First-principles data

Formula & Space group & Case & Theory & Remark & Result \\
\hline
bare Si(001) slab with the (2×1) reconstruction & - & band of the bend of SiH bonded to C and two Si (mixed with the skeletal bend at C bonded to four Si; antisymmetric Si-C stretch of C bonded to four Si; the lower in wavenumber of 2 such; 2 modes per cell) at the reacting site after the step SiH2Cl2(g) → SiHCl2* + H* (at the two atoms of one dimer (bare Si and bare C)), in-plane cell area of 2.4 nm² & GGA-PBEsol & the product may have lower forms; less sure, as it couples to atoms that were held & intensity-weighted ⟨ν̃_harm⟩ 610 cm⁻¹ \\
m-HfO2 & - & H-Ba pair (H(i)–Ba(Hf)), charge -3, C1 symmetry, local vibrational mode: the 3rd highest of 3 & RPBE at r²SCAN's lattice & may depend on the cell's size and k-points & harmonic wavenumber 961 cm⁻¹ \\
a-SiO2 terminated by OH at an areal density of 4.1 nm⁻² & - & band of the O-H stretch of hydrogen-bonded OH bonded to Si (the higher in wavenumber of 2 such; 2 modes per cell), in-plane cell area of 1.5 nm² & r²SCAN+rVV10 & such values missed their lab check in r2SCAN+rVV10; one small patch, and a learned potential made the glass & intensity-weighted ⟨ν̃_harm⟩ 3611 cm⁻¹; harmonic freq. (deuterated, H → D) 2631 cm⁻¹ \\
β-Si3N4(0001) with 6.0 NH2 and 6.0 NH per nm² & - & band of the scissor of NH2 bonded to N (mixed with the wag of NH2 bonded to N; one mode per cell) at the reacting site after the step N-MoF5* + N2H4 → N-MoF4(NHNH2)* + HF (earlier: MoF6 binds at N-H and loses F as HF; one surface proton had also moved), 1.5 nm² cell & rev-vdW-DF2 & such values missed their lab check in r2SCAN+rVV10; the product may have lower forms & harmonic wavenumber 1573 cm⁻¹ \\
4H-SiC(0001) surface with each topmost Si atom terminated by one OH group & - & band of the rock of CH3 bonded to Si (mixed with the antisymmetric Si-C stretch of CH3 bonded to Si; the 2nd highest in wavenumber of 3 such; 2 modes per cell) at the reacting site after the step O-H* + SiMe3(NMe2) → O-SiMe3* + HNMe2, in-plane cell area of 1.0 nm² & GGA-PBEsol & an idealized termination; the product may have lower forms & intensity-weighted ⟨ν̃_harm⟩ 737 cm⁻¹ \\
germanium (100)-(2×1) surface with one OH group and one hydrogen atom per dimer and the groups lined up on one side of the row & - & band of the bend of OH bonded to Ge and Hf (the higher in wavenumber of 2 such; one mode per cell) at the reacting site after the step O-H* + HfCl4 → O-HfCl3* + HCl, in-plane cell area of 1.3 nm² & GGA-PBEsol & the product may have lower forms & harmonic wavenumber 979 cm⁻¹ \\
OH-terminated α-Al2O3(0001) with 15.3 bridging OH nm⁻² & - & band of the C-H stretch of CH3 bonded to O (one mode per cell) at the reacting site after the step O-H* + Hf(OMe)4 → O-Hf(OMe)3* + MeOH, in-plane cell area of 1.4 nm² & r²SCAN+rVV10 & such values missed their lab check in r2SCAN+rVV10; the product may have lower forms & harmonic wavenumber 2971 cm⁻¹; Morse-corrected vibrational frequency 2835 cm⁻¹; harmonic freq. (deuterated, H → D) 2196 cm⁻¹ \\
wurtzite GaN & P63mc, No. 186 & H-Al pair (H(i)–Al(Ga)), charge -1, Cs symmetry, local vibrational mode: the highest of 6 & PBEsol at r²SCAN's lattice & - & harmonic wavenumber 1490 cm⁻¹ \\